Computed values

We ran PET-OMAD-S (machine-learned potential) on monoclinic W4TeS3Se4 in Pm, no. 6 (remark: doubtful: it includes the strain energy of another functional's geometry) and found that its mixing energy relative to WSSe and WTeSe in the Pm structure is 0.417 meV/atom.